Ca2Bi2O7 in Imma, Ge substituting for Bi (site 2 of 2), 1 in 8 / DFT (r2SCAN) / ΔE_sub -1.32 eV
Ag1 In1 Pd1 Rh1 in F-43m, palladium-site lithium (LiPd), 1 in 8 / MACE-MPA-0 (machine-learned potential) / ΔE_sub -0.16 eV
B1 Ir6 Ti2 in P4/mmm, iridium-site ruthenium (RuIr) (13-fold site), 1 in 24 / DFT (PBEsol) / ΔE_sub 0.21 eV
Pb2STe in Pmc21, Ga substituting for Pb (6-fold site), 1 in 16 / PET-OMat-S (machine-learned potential) / ΔE_sub 0.46 eV
In3 Pd13 in Amm2, indium-site cadmium (CdIn) (next to 1 In and 11 Pd), 1 in 6 / BEEF-vdW (remark: doubtful: it includes the strain energy of another functional's geometry) / ΔE_sub 0.66 eV
Li1 O7 P2 Ti1 in P21, phosphorus-site arsenic (AsP) (site 2 of 2), 1 in 8 / PET-OMat-S (machine-learned potential) / ΔE_sub 2.42 eV
Al2 Ga4 N3 P3 in P2, aluminum-site silicon (SiAl) (site 1 of 2), 1 in 8 / SevenNet-l3i5 (machine-learned potential) / ΔE_sub 0.72 eV
Hf1 N6 Nb1 Ti4 in P3m1, titanium-site tin (SnTi) (site 1 of 4), 1 in 16 / DFT (r2SCAN) (remark: doubtful: the cell isn't fully relaxed) / ΔE_sub 7.21 eV
beta-TaNO, tantalum-site lithium (LiTa), 1 in 8 / DFT (PBEsol) / ΔE_sub 6.50 eV
Al2 Ga1 Te3 in C2/m, aluminum-site cadmium (CdAl) (next to 1 Al and 3 Te), 1 in 12 / BLYP+D3(BJ) (remark: doubtful: it includes the strain energy of another functional's geometry) / ΔE_sub 1.08 eV
Al2 Ti1 V1 in P4/mmm, titanium-site scandium (Sc_Ti), 1 in 9 / r²SCAN+D3(BJ)-ATM / ΔE_sub 0.35 eV
C2 In1 Sc4 Sn1 in P-6m2, scandium-site lanthanum (LaSc) (site 1 of 2), 1 in 16 / DFT (r2SCAN) / ΔE_sub 1.81 eV
Nb1 Se4 Zr1, zirconium-site bismuth (BiZr) in a sheet, 1 in 6 / DFT (r2SCAN) / ΔE_sub 3.96 eV
Al3 Rh2 Ru1 in P4/mmm, aluminum-site lead (PbAl) (8-fold site), 1 in 12 / PET-OMat-S (machine-learned potential) / ΔE_sub 3.51 eV
cubic antiperovskite La3AlN, aluminum-site gallium (GaAl), 1 in 8 / MACE-MPA-0 (machine-learned potential) / ΔE_sub -0.34 eV
Ag1 Au1 Cu4 Sn2 in Amm2, silver-site zinc (ZnAg), 1 in 4 / PET-MAD-S 1.6 (machine-learned potential) / ΔE_sub -0.20 eV